Q: What does HSE06 give for substitutional Ni on the Zr site in monoclinic ZrO2 (total magnetic moment 2 μB for q = -2 and 1 μB for q = -3) (remark: one vibration describes it poorly; from an extrapolated curve; such values missed their lab check)?
A: The electron–phonon coupling strength (Huang–Rhys factor) in charge state -3, from the geometry of charge state -2 is 72.

Q: What does r²SCAN+rVV10 give for the band of the Hf-O stretch of O bonded to two Hf and Ru (mixed with the skeletal bend at Hf bonded to six O; one mode per cell) at the reacting site after the step O-H* + Ru(EtCp)(dmpd) → O-Ru(EtCp)* + Hdmpd (dmpd = 2,4-dimethylpentadienyl) on hydroxylated monoclinic HfO2(-111), with 2.3 terminal OH and 2.3 bridging OH per nm² (1.3 nm² cell) (remark: the product may have lower forms)?
A: The mean length of the bonds involved in the stretch is 1.999 Å and the longitudinal interatomic force constant (Cartesian IFC) of the bond is 10.6 eV/Å².

Q: What does HSE06 on r²SCAN geometries give for an O atom (bonded to 3 Ga and 1 Zn; 3.37 Å from the defect) at interstitial H (charge -1; as a hydroxyl; nearest metals Zn at 2.2 Å, Ga at 2.6 Å, Ga at 2.7 Å, Ga at 2.8 Å and Ga at 2.9 Å) in amorphous Ga-Zn oxide (Ga:Zn = 5:1) (remark: such values missed their lab check; a learned potential made the glass; metals trap two of the electrons; includes a lasting rearrangement of the glass)?
A: The electric quadrupole coupling constant C_Q of the O-17 nucleus is -3.28 MHz.

Q: What does HISS give for a V_O–2H complex near the HfO2/GaN(0001) interface (interface 1 between GaN (Ga face, (0001)) and amorphous HfO2, 0.8 Å into the HfO2) (remark: one site in one model; shallow levels aren't counted; the passivant doesn't stay bonded at the defect; includes a wider rearrangement of the stack)?
A: The q(E_F = E_VBM), GaN is 4 e and the q(E_F = E_CBM), GaN is 0.00 e.

Task: estimate the r2SCAN result for an O atom (bonded to 2 In and 1 Zn; to 2 In and 2 Zn without the defect; 2.97 Å from the defect) at an O vacancy holding two H (charge 0; as two H on metals; the missing O was bonded to 2 In and 2 Zn; nearest metals Zn at 2.0 Å, In at 2.1 Å, Zn at 2.5 Å, In at 2.7 Å and In at 3.4 Å) in amorphous In-Zn oxide (In:Zn = 1:1) (remark: not checked against measurements; a learned potential made the glass; the structure isn't a minimum in HSE06; with the core hole its sign may differ).
Answer: initial-state O 1s core-level binding energy shift relative to the O average in the defect-free film -0.31 eV and ΔE_B(O 1s, initial state) with respect to the same site in the defect-free cell -0.20 eV

Task: estimate the r²SCAN+rVV10 result for the reaction W-O + HCl → W-Cl + H-O of one molecule with one W-O bond in amorphous phase of WO3 (one site picked for a low-lying product, d(W–O) = 1.76 Å, ∠W–O–W = 126°, attacked W bound to 5 O, leaving O to 2 W) (remark: this method missed its lab check on reaction energies; a learned potential made the glass; its cells are open ones, with large voids; the search is unsure in glasses with a metal; the molecule splits at another bond first).
Answer: reaction Gibbs energy at 25 °C and 1 bar partial pressure of each gas -0.67 eV, reaction Gibbs energy at 400 °C and 1 bar partial pressure of each gas -0.08 eV and reaction Gibbs energy at 900 °C and 1 bar partial pressure of each gas 0.67 eV

Task: estimate the ωB97X-D3(BJ) result for the exchange reaction NbBr5(g) + Al(N(CH3)2)3(g) → Nb(N(CH3)2)Br4(g) + Al(N(CH3)2)2Br(g).
Answer: Nb–Br interatomic distance for the bond that reacts in the first reactant 2.45 Å, Nb-Br Mayer BO (reacting bond, reactant 1) 1.16, first reactant's Hirshfeld charge on niobium 0.61 e, length of the aluminum–nitrogen bond that reacts in the second reactant 1.78 Å, Mayer bond order in reactant 2 of the Al–N bond involved in the reaction 1.11 and q_Hirshfeld(Al) in reactant 2 0.58 e

Task: estimate the r2SCAN result for an O atom (bonded to 1 In and 3 Zn; 3.59 Å from the defect) at two interstitial H from a split H2 (charge 0; as one H on metal and a hydroxyl; the metals nearest to either H are Zn at 1.7 Å, Zn at 1.7 Å, Zn at 2.3 Å, Zn at 2.4 Å and Zn at 2.6 Å) in indium zinc oxide (amorphous, 1 In per 5 Zn) (remark: not checked against measurements; a learned potential made the glass; with the core hole its sign may differ).
Answer: initial-state O 1s core-level binding energy shift relative to the O average in the defect-free film 0.03 eV and ΔE_B(O 1s, initial state) with respect to the same site in the defect-free cell 0.07 eV

Q: What does HSE06 give for N on O's site near the interface of Al2O3 on Al0.25Ga0.75N(0001) (4.5 Å into the amorphous Al2O3 from interface 2, the N face, (000-1), of Al0.25Ga0.75N against Al2O3, at a site bonded to 3 Al) (remark: one site in one model; this method missed its lab check; includes rebonding)?
A: The vertical transition level relative to the valence band maximum of Al0.25Ga0.75N, q = +1 → 0 is 2.70 eV, the reorganization energy in the final charge state, q = +1 → 0 is 1.51 eV and the mass-weighted structural difference between the equilibrium geometries in charge states +1 and 0 is 4.4 amu^½ Å.

Q: What does r²SCAN+rVV10 give for tetragonal SrTiO3(001) in a reconstructed, hydroxylated SrO-terminated form with OH shared between two Sr and lattice OH, after F substitution of 3.3 OH nm⁻² (1.21 nm^2 surface supercell)?
A: The valence band maximum of the slab's upper half relative to vacuum is -6.11 eV and the local LUMO energy in the slab's upper half (vacuum level as zero) is -3.54 eV.

Task: estimate the r2SCAN result for an O atom (bonded to 3 In and 1 Zn; 3.35 Å from the defect) at interstitial H (charge +1; as a hydroxyl; nearest metals In at 2.3 Å, In at 2.5 Å, In at 2.6 Å, Zn at 2.7 Å and In at 2.8 Å) in amorphous phase of In-Ga-Zn-O with 3:2:1 cation stoichiometry (remark: such values missed their lab check; a learned potential made the glass; the sign means little, as η is near 1).
Answer: electric quadrupole coupling constant C_Q of the O-17 nucleus 2.50 MHz and asymmetry η_Q of the quadrupole coupling tensor 0.94

Q: What does r²SCAN+rVV10 give for AgGaP2Se6 (monolayer, CuInP2S6-type) (undistorted form, cell fixed to the polar phase) (remark: not checked against measurements; it has no polar well)?
A: The energy difference from the polar phase is 0.0 meV per 10-atom cell.

Q: What does r²SCAN+rVV10 give for a cluster of 3 tantalum atoms on the otherwise adsorbate-free (110) face of rutile TiO2 (remark: depends on the slab's thickness; this method missed its lab check; reactions weren't searched for, so a lower one may exist)?
A: The energy of the configuration with broken surface bonds relative to the lowest-energy intact one is -1.72 eV.

Task: estimate the HSE06 result for substitutional Al on the Zn site adjacent to substitutional Al on the Zn site in ZnTe in F-43m, #216 (lowest-energy configuration for each charge state) (remark: the pair may not be bound; not checked against measurements).
Answer: ΔE_form at ε_vol = -1.5% (hydrostatic), q = +2, E_F at VBM 64 meV, ΔE_form at ε_vol = +1.5% (hydrostatic), q = +2, E_F at VBM -62 meV, ΔE_f at -2% biaxial strain in the (001) plane, lowest-energy defect orientation, q = +2, E_F = E_VBM 194 meV, ΔE_f at +2% biaxial strain in the (001) plane, lowest-energy defect orientation, q = +2, E_F = E_VBM 116 meV, E_form(ε = -1%) − E_form(ε = 0), uniaxial σ ∥ [110], q = +2, E_F = E_V, lowest-energy orientation 114 meV and E_form(ε = +1%) − E_form(ε = 0), uniaxial σ ∥ [110], q = +2, E_F = E_V, lowest-energy orientation 30 meV

Task: estimate the r2SCAN result for substitutional F on the O site in α-BeO (total magnetic moment 1 μB for q = -2 and 0 μB for q = -3, metastable configuration at q = -2) (remark: it has rearranged away from the named sites; one charge is never the lowest (negative U); such energies were too low in their lab check).
Answer: vertical optical transition energy for electron ionization at q = -3 3.22 eV and vertical emission energy for radiative hole capture at charge state -3 5.34 eV

Task: estimate the r²SCAN+rVV10//rev-vdW-DF2 result for Ir(MeCp)(cod) adsorbed on Ir(211) precovered with 5.5 H per nm² (1.82 nm² cell, cod: 1,5-cyclooctadiene) (remark: the same calculation in rev-vdW-DF2 missed its lab check on clean surfaces; an adsorbate's ring lies on the surface, and has nearly left its metal; it binds differently on the clean surface).
Answer: change in adsorption energy relative to the clean surface (positive = weaker binding) 1.36 eV

Q: What does r²SCAN+rVV10 give for substitutional C on the Cd site in ordered Mg0.75Cd0.25Te in P-43m, #215 (alloy with ordered site occupancies)?
A: The d_min(C–Te), q = -1 is 2.19 Å, the off-center displacement of C (charge state -1) is 1.92 Å, the d_min(C–Mg), q = -2 is 2.19 Å and the off-center displacement of C (charge state -2) is 2.22 Å.

Q: What does rev-vdW-DF2 give for the band of the W-Cl stretch of Cl bonded to Ru and W (one mode per cell) at the reacting site after the step WCl4* → WCl3* + Cl* (earlier: WCl5 dissociates at its bond to Cl) on Ru(0001) with no preadsorbed species (supercell cross-section 1.0 nm²) (remark: the product may have lower forms)?
A: The mean length of the bonds involved in the stretch is 2.341 Å.

Task: estimate the r²SCAN molecular dynamics result for a recoil event initiated on the molybdenum sublattice of MoS2 (2H polytype, 6-fold S-coordinated, 150-atom supercell at 0 K, r2SCAN+rVV10 lattice constants, recoil along [1 -0.71 -0.29 -0.73], 24° from the nearest bond direction, impact parameter 1.0 Å to the S atom 2.2 Å ahead, single trajectory at a 20.6 eV recoil).
Answer: E_kin of the PKA at 70.85 fs 3.37 eV, E_kin of the PKA at 100.66 fs 1.28 eV, E_kin of the PKA at 155.01 fs 0.91 eV, E_kin of the PKA at 227.6 fs 0.33 eV, E_kin of the PKA at 341 fs 0.11 eV and E_kin of the PKA at 509.85 fs 0.12 eV

Q: What does r2SCAN give for an O atom (bonded to 1 In, 1 Ga and 1 Zn; 3.23 Å from the defect) at an O vacancy holding one H (charge -1; as H on metal; the missing O was bonded to 1 In, 2 Ga and 1 Zn; nearest metals Ga at 1.6 Å, Ga at 1.8 Å, Zn at 2.5 Å, In at 2.8 Å and Ga at 3.3 Å) in amorphous phase of In-Ga-Zn-O with 2:3:1 cation stoichiometry (remark: not checked against measurements; a learned potential made the glass; metals trap two of the electrons, and in HSE06 such forms are almost never as stable as charge +1; without the cell's charged background, about 0.2 eV higher per unit of positive charge; with the core hole its sign may differ)?
A: The initial-state O 1s core-level binding energy shift relative to the O average in the defect-free film is -0.06 eV and the ΔE_B(O 1s, initial state) with respect to the same site in the defect-free cell is 0.19 eV.

Q: What does HSE06 give for a C-on-Si antisite defect adjacent to the Si vacancy in 4H-SiC (hexagonal and quasi-cubic Si sites, net spin 0 μB at charge 0 and 1 μB at charge -1, metastable configuration at charge -1) (remark: the spin is unsure; may be a broken-symmetry spin state; such barriers missed their lab check, and real ones can be far lower)?
A: The Marcus activation energy for electron capture by the defect in charge state 0 is 1.24 eV and the Marcus barrier for hole capture in charge state -1 is 1.28 eV.

Q: What does optB88-vdW//rev-vdW-DF2 give for *CH3CH(CH3)NH → *CH3CH(CH3)N + *H on NiAl(100) (Al-terminated) (remark: the same calculation in rev-vdW-DF2 missed its lab check)?
A: The forward activation barrier from the adsorbed reactant is 1.17 eV.

Q: What does rev-vdW-DF2 give for TaH3Cp2 adsorbed on N-terminated ε-TaN(10-11) (remark: this method missed its lab check; an adsorbate's ring lies on the surface, and has nearly left its metal)?
A: The surface binding energy of the adsorbate, E_b (negative if bound) is -3.49 eV and the E_f [reference phases: Ta(s), CH4(g), H2(g)] is 7.39 eV.

Q: What does r2SCAN give for CdS in F-43m, #216 (under [110] uniaxial tensile stress)?
A: The transverse strain perpendicular to the loading direction and to [001] at 15% tensile strain is 2.3 %, the transverse strain perpendicular to the loading direction and to [001] at 17.5% tensile strain is 2.5 %, the transverse strain perpendicular to the loading direction and to [001] at 20% tensile strain is 2.5 % and the transverse strain perpendicular to the loading direction and to [001] at 22.5% tensile strain is 1.6 %.

Q: What does r2SCAN give for substitutional In on the Ga site adjacent to the Ga vacancy in hexagonal GaN (q = -3)?
A: The QTAIM charge of a single N atom 3.5 Å away from the defect centre is -1.59 e, the QTAIM charge of a single Ga atom 3.9 Å away from the defect centre is 1.63 e, the QTAIM charge of a single Ga atom 4.1 Å away from the defect centre is 1.61 e and the average partial charge from Bader analysis of 2 gallium atoms 4.5 Å away from the defect center is 1.61 e.

Task: estimate the RPBE on r²SCAN geometries result for Sb diffusing by the vacancy mechanism in ZrSi2 in Cmcm, #63 (on Si's site, paired with a Si vacancy, axes c < a < b) (remark: not checked against measurements).
Answer: solute–vacancy binding energy (positive = attractive) 0.20 eV

Task: estimate the r2SCAN result for an O atom (bonded to 1 In, 2 Ga and 1 Zn; to 1 In, 1 Ga and 2 Zn without the defect; 3.99 Å from the defect) at an O vacancy (charge +2; the missing O was bonded to 1 In and 2 Zn; nearest metals Zn at 2.0 Å, In at 2.2 Å, Zn at 2.4 Å, Ga at 2.7 Å and Ga at 2.7 Å) in InGaZnO4 (amorphous) (remark: such values missed their lab check; a learned potential made the glass).
Answer: electric quadrupole coupling constant C_Q of the O-17 nucleus 2.03 MHz and asymmetry η_Q of the quadrupole coupling tensor 0.89

Q: What does r2SCAN give for a Ge dangling bond (backed by two Si and one Ge) with B in place of the Ge near the interface of SiO2 on relaxed Si0.5Ge0.5(001) (0.9 Å into the Si0.5Ge0.5 from interface 1) (remark: one site in one model; shallow levels aren't counted)?
A: The q(E_F = E_VBM), Si0.5Ge0.5 is 0.00 e and the q(E_F = E_CBM), Si0.5Ge0.5 is -1 e.

Q: What does HSE06 ΔSCF on r²SCAN geometries give for an O atom (neighbours Zn at 1.85 Å (which has 3 O), Zn at 1.89 Å (4 O), Zn at 1.89 Å (4 O); 3.74 Å from the defect) at an O vacancy (charge 0; the missing O was bonded to 1 In and 3 Zn; nearest metals Zn at 1.8 Å, Zn at 1.9 Å, In at 2.2 Å, Zn at 2.8 Å and Zn at 3.4 Å) in amorphous In-Zn oxide (In:Zn = 1:3) (remark: not checked against measurements; a learned potential made the glass)?
A: The O 1s chemical shift in binding energy, referenced to the average of all O sites in the defect-free film is -0.03 eV.

Q: What does PBEsol ΔSCF on r²SCAN+rVV10 geometries give for a C atom (bonded to 4 C; one of 2 alike) of intact adsorbed 2,2,6,6-tetramethyl-3,5-heptanedione (enol) on bare (110)-oriented molybdenum surface (θ = 0.65 nm⁻²) (remark: its lab check passed, but had no case like this)?
A: The C 1s core-level binding energy relative to E_F (calibrated against one experimental peak) is 285.54 eV.

Q: What does PBE0-D3(BJ) on r²SCAN+rVV10 geometries give for the reaction Si-O + HBr → Si-Br + H-O of one molecule with one Si-O bond in amorphous fluorinated silicon oxide (SiOF) with 7 at.% fluorine (simulation cell Si36F8O68) (for one representative 1.62 Å Si–O bond, attacked Si coordinated by 4 O, leaving O by 2 Si, Si–O–Si angle 142°) (remark: the glass is a bond-switching model; the highest of 2 saddles)?
A: The calculated zone-center band gap of the transition-state supercell is 6.45 eV.

Q: What does harmonic transition-state theory on RPBE//rev-vdW-DF2 give for c-C5H5(a) → c-[CCHCHCHCH](a) + H(a) on Ni2Al3(10-11) (Al-terminated) (remark: a much lower path may exist)?
A: The log10 of the rate constant of the forward reaction in s⁻¹ at 200 °C is -3.4, the log10 of the rate constant of the forward reaction in s⁻¹ at 300 °C is -0.5, the log10 of the rate constant of the forward reaction in s⁻¹ at 400 °C is 1.6 and the log10 of the reverse rate coefficient in s⁻¹ per surface site at 300 °C, for unit coverages of the reacting species is -2.4.